Computed values

Compound  Space group  Functional  VRH shear modulus G [GPa]  Hill-averaged Young's modulus [GPa]  Elastic stiffness c11 [GPa]  Elastic stiffness c12 [GPa]  Elastic stiffness c44 [GPa]
AsNa₃S₄  #217  PBEsol  7.79  21.30  49.50  15.42  4.33